Task: estimate the r²SCAN on HSE06 geometries result for the H_i–Au_Si center in diamond cubic elemental silicon in Fd-3m, #227 (charge -1, spin 1/2, about C1 symmetry, nucleus: Si with 4 Si at 2.36 to 2.37 Å, 5.95 Å from the atom with the most spin) (remark: the isotropic part lacks core polarization).
Answer: ²⁹Si isotropic hyperfine coupling constant -18.8 MHz and A_dip(²⁹Si) (A∥ = A_iso + 2A_dip) -3.78 MHz